First-principles data

With DFT (r2SCAN), we obtain for CuSn₂Sr in #63 an E_ads of H₂O (r2SCAN) of -0.85 eV, an E_ads of NH₃ (r2SCAN) of -0.78 eV and an adsorption energy of H₂O relative to that of NH₃ at the r²SCAN level of -0.067 eV.
Calculations on a (111)-oriented surface of Rh₃Sm in #221 (slab: large) with DFT (r2SCAN) yield an E_ads of H₂O (r2SCAN) of -0.85 eV, an E_ads of NH₃ (r2SCAN) of -0.91 eV and an adsorption energy of H₂O relative to that of NH₃ at the r²SCAN level of 0.061 eV.
Calculations on a (110)-oriented surface of MoTaTi in #107 (slab: large) with DFT (r2SCAN) yield an E_ads of H₂O (r2SCAN) of -0.77 eV, an E_ads of NH₃ (r2SCAN) of -0.95 eV and an adsorption energy of H₂O relative to that of NH₃ at the r²SCAN level of 0.183 eV.
Calculations on a (001)-oriented surface of kusachiite (Bi₂CuO₄) with DFT (r2SCAN) yield an E_ads of H₂O (r2SCAN) of -0.52 eV.